SevenNet-0 (machine-learned potential) predicts that ordered Mg₀.₅Zn₀.₅Au (Immm) has a volume of 17.1 Å³ per atom.

PET-MAD-S 1.6 (machine-learned potential) gives Ga4Al4As6BiSb (Pm) a volume of 24.7 Å³ per atom.

r2SCAN meta-GGA predicts that La₃Ir (Pnma) has a volume of 31.5 Å³ per atom.

r2SCAN+rVV10 predicts that ScPd₆PbGe (P6̄) has a volume of 16.3 Å³ per atom.